* elementary step AlH2(acac)(ads) → AlH(acac)(ads) + H(ads) on Pt(111), acac: acetylacetonate: RPBE//rev-vdW-DF2 (remark: the saddle is mainly another motion than the bond's breaking) energy of the transition state relative to the gas-phase reactant 1.47 eV
* hydroxylated (0001) surface of wurtzite ZnO with 5.6 bridging OH groups per nm², O atom (in C2H3O2; bonded to C, and to Zn of the surface; one of 2 alike) of the adsorbed product of the step OH* + AcOH → OAc* + H2O, surface concentration Γ = 0.92 nm⁻²: r2SCAN ΔSCF on r2SCAN+rVV10 geometries (remark: the slab has an unscreened polarization field; the product may have lower forms) final-state (screening) part of the O 1s shift (relative to the substrate's own line) 1.25 eV
* ScF3(100) at its fivefold site, reaction Sc* + F* + iPrOH(g) → Sc(OiPr)* + HF(g) at a top Sc atom (originally bonded to 5 F), 1.62 nm² cell: rev-vdW-DF2//r2SCAN+rVV10 (remark: not checked against measurements; includes a rearrangement of the surface) reaction energy of the ligand's uptake 0.29 eV
* free-standing ZrO2 slab (parent phase: monoclinic P21/c, orientation: (001), cation layers: 6), p(2×1), clean surfaces, 2 substitutional Ga at Zr sites with 1 O vacancy per 54 Å² cell, dopants in the middle of the film: one-shot HSE06 on r2SCAN+rVV10 orbitals and geometries (remark: not checked against measurements; the doped film is only metastable) solution energy (taking up β-Ga2O3 and giving off monoclinic ZrO2) 0.935 eV per Ga
* a free-standing (101) film of 4 cation layers cut from polar orthorhombic (Pca21) Hf0.5Zr0.5O2, polar axis c, Hf and Zr in alternate planes, with 3 H2O taken up on each face and 1 × (H⁺ taken off on the positive face and H⁺ added on the negative face) per 37 Å² cell: r2SCAN+rVV10 (remark: not checked against measurements; the bare film is only metastable; sensitive to the arrangement of H) change in ionisation energy from the bare film (from the bulk band edge, mean of both faces) -0.15 eV
* bare Si(001)-2×1, band of the scissor of GeH2 bonded to two Ge (mixed with the scissor of GeH2 bonded to Ge; one mode per cell) at the reacting site after the step Ge2H6(g) → Ge2H5* + H* (at neighbouring atoms of two dimers in one row (bare Si and bare Ge)), simulation cell of 2.4 nm²: rev-vdW-DF2 (remark: not checked against measurements; the product may have lower forms) infrared intensity (per cell, field normal to the surface) 41 km/mol
* cyclo[C(CH)CHCHCHCH](ads) → CHCHCHCHCCH(ads) on Ir(100): harmonic transition-state theory on rev-vdW-DF2 (remark: this method missed its lab check on barriers) log10 of the forward rate constant in s⁻¹ (200 °C) 5.0, log10 of the forward rate constant in s⁻¹ (300 °C) 6.4, log10 of the forward rate constant in s⁻¹ (400 °C) 7.4, log10 of the backward rate constant in s⁻¹ (300 °C) 3.2
* N replacing O near the interface between an Al2O3 overlayer and Al0.25Ga0.75N(0001), 2.9 Å from the N-face Al0.25Ga0.75N (000-1) interface (interface 2) into the amorphous Al2O3, bonded to 3 Al: HSE06 (remark: one site in one model; not converged with the cell's size; its depth differs with its charge; this method missed its lab check) effective correlation energy U (charge +1) -1.46 eV